Calculated properties

At the DD-PBE0 on HSE06 geometries level, the hydrogen–gold complex (H<sub>i</sub>–Au<sub>Si</sub>) in Si (charge 0, spin 1, about Cs symmetry, nucleus: Si with 4 Si at 2.36 to 2.37 Å, 6.01 Å from the atom with the most spin, mean of 2 alike) (remark: the ground state is unsure; the isotropic part lacks core polarization) shows an isotropic ²⁹Si hyperfine coupling a of -9.92 MHz and an axial ²⁹Si hyperfine coupling b (A∥ = a + 2b) of -2.21 MHz.